Calculated properties

A15 SnMo$_3$ (Pm$\bar{3}$n, no. 223), substitutional Bi impurity at the Sn site, 1 out of 8; HSE; substitutional energy: 1.73 eV
Al$_3$In$_3$P$_5$Sb (P3m1, no. 156), substitutional Pb impurity at the Al site (site 2 of 3), 1 out of 12; r2SCAN-L (remark: doubtful: it includes the strain energy of another functional's geometry); substitutional energy: 1.60 eV
Rh (Fm-3m), Zn substituting for Rh, 1 in 27; optB88-vdW (remark: doubtful: it includes the strain energy of another functional's geometry); substitutional energy: -0.31 eV
CoCa$_2$C (I$\bar{4}$2d, no. 122), substitutional Ti impurity at the Ca site, 1 out of 12; GGA-PBEsol; substitutional energy: 0.45 eV
In$_2$Au$_4$Pd (Cmmm, no. 65), substitutional Cd impurity at the In site, 1 out of 8; PET-MAD-S 1.6 (machine-learned potential); substitutional energy: 0.05 eV
PdPt$_6$CaSr$_2$B$_2$ (C2/m, no. 12), substitutional Cu impurity at the Pt site, 1 out of 18; r2SCAN+D3(BJ)-ATM (remark: doubtful: it includes the strain energy of another functional's geometry); substitutional energy: 1.26 eV
Re$_4$YSi$_2$ (P4$_2$/mnm, no. 136), substitutional Pb impurity at the Si site, 1 out of 8; HSE; substitutional energy: 4.15 eV
Ca2Pt2In3Ga (Cm), Ta substituting for Ca (next to 3 Ga, 7 In and 3 Pt), 1 in 8; GGA-PBEsol; substitutional energy: 2.82 eV
VNbLi$_2$Se$_4$ (P$\bar{6}$m2, no. 187), substitutional Na impurity at the Li site, 1 out of 8; r2SCAN+rVV10; substitutional energy: 0.44 eV
TiAgScS$_4$ (Imma, no. 74), substitutional Ga impurity at the Ti site, 1 out of 4; rMS-RPBEl (remark: doubtful: it includes the strain energy of another functional's geometry); substitutional energy: 3.29 eV
wolframite-type MgWO4 (P2/c), Mn substituting for W, 1 in 4; r2SCAN+rVV10; substitutional energy: 5.48 eV
Ni$_8$Co (I4/mmm, no. 139), substitutional Cu impurity at the Ni site (next to 1 Co and 11 Ni), 1 out of 24; r²SCAN; substitutional energy: 0.34 eV
SrMg6Ge2 (P4/mmm), Bi substituting for Ge, 1 in 8; PBEsol+D3(BJ) (remark: doubtful: it includes the strain energy of another functional's geometry); substitutional energy: 0.34 eV
TiZr$_2$Si$_2$ (P4/mbm, no. 127), substitutional Sc impurity at the Ti site, 1 out of 6; GGA-PBEsol; substitutional energy: 0.15 eV
Al$_3$Pt$_2$ (P$\bar{3}$m1, no. 164), substitutional Ta impurity at the Pt site, 1 out of 18; HSE; substitutional energy: 5.28 eV
cubic antiperovskite SnBa$_3$O, substitutional Si impurity at the Sn site, 1 out of 7; PET-MAD-S 1.6 (machine-learned potential); substitutional energy: 1.44 eV
Al$_{16}$Pt$_7$Ti$_6$ (Fm$\bar{3}$m, no. 225), substitutional Hf impurity at the Ti site, 1 out of 6; MACE-MPA-0 (machine-learned potential); substitutional energy: -0.21 eV
ordered Sn$_{0.5}$Ge$_{0.5}$O$_2$ (Cmmm, no. 65), substitutional Se impurity at the O site (next to 2 Ge and 1 Sn), 1 out of 16; r²SCAN; substitutional energy: 5.34 eV
ordered In$_{0.5}$Ga$_{0.5}$Sn (P4/mmm, no. 123), substitutional Zn impurity at the Ga site, 1 out of 8; GGA-PBEsol (remark: doubtful: the k-mesh, or the interpolation on it, may be too coarse); substitutional energy: 0.70 eV
RbIO3 (Pmn21), P substituting for O (2-fold site), 1 in 24; r²SCAN; substitutional energy: 4.74 eV
AgZr$_2$Se$_4$ (I4$_1$/amd, no. 141), substitutional W impurity at the Zr site, 1 out of 8; r²SCAN; substitutional energy: 3.59 eV
As5P (Aem2), Te substituting for P, 1 in 6; vdW-DF-cx (remark: doubtful: it includes the strain energy of another functional's geometry); substitutional energy: 0.27 eV
Al$_8$Sc$_3$La (Cm, no. 8), substitutional Hf impurity at the Sc site (next to 12 Al, 3 La and 1 Sc), 1 out of 9; r2SCAN+SOC; substitutional energy: 0.46 eV
Ni$_4$Pt$_3$Co$_2$ (C2/m, no. 12), substitutional Ag impurity at the Pt site (next to 3 Co, 7 Ni and 2 Pt), 1 out of 12; rMS-RPBEl (remark: doubtful: it includes the strain energy of another functional's geometry); substitutional energy: 1.15 eV
BaH$_2$At (Cm, no. 8), substitutional Te impurity at the At site (22-fold site), 1 out of 8; GGA-PBEsol (remark: doubtful); substitutional energy: 1.75 eV
Co$_3$Si (P6$_3$/mmc, no. 194), substitutional Mg impurity at the Co site, 1 out of 18; r²SCAN; substitutional energy: 0.86 eV
Y$_2$MgCa (P4mm, no. 99), substitutional W impurity at the Ca site, 1 out of 8; PET-OMAD-S (machine-learned potential); substitutional energy: 2.94 eV
Ti3Nb2Ge3 (P63/mcm), Hf substituting for Ti, 1 in 12; r²SCAN; substitutional energy: -0.19 eV
Cu$_3$LaBa$_2$O$_7$ (P4mm, no. 99), substitutional C impurity at the O site (site 3 of 4), 1 out of 28; r2SCAN+D4; substitutional energy: 6.98 eV
MgCa$_2$O$_3$ (P$\bar{3}$m1, no. 164), substitutional As impurity at the O site (next to 3 Ca and 3 Mg), 1 out of 12; r2SCAN+rVV10; substitutional energy: 8.27 eV
Ga$_3$In$_4$P$_6$As (R3m, no. 160), substitutional Ge impurity at the Ga site (site 1 of 3), 1 out of 9; GGA-PBEsol (remark: doubtful: it relaxed to a cell whose proportions differ from the given one's by over 8%); substitutional energy: 1.13 eV
Ir$_4$TiLa$_2$Ge$_3$ (C222, no. 21), substitutional Co impurity at the Ir site (site 1 of 3), 1 out of 12; r2SCAN+rVV10; substitutional energy: 1.00 eV